First-principles data

formula, case, theory, remark, Bader charge of C (ground state) [e], "Bader charge of C (with the core hole, counting its charge) [e]", adsorbate's gain of Bader electrons with the core hole (which overstates the charge transfer), range of the initial-state C 1s shifts over the like atoms (highest less lowest) [eV]
bare amorphous Al2O3 substrate, "C atom (bonded to 3 H and Al; one of 2 alike) of intact adsorbed AlMe2Cl, coverage 0.90 per nm²", r2SCAN on r2SCAN+rVV10 geometries, "one small patch, and a learned potential made the glass; at best metastable, as a reacted form is lower", -0.75, -1.40, 0.06, 0.20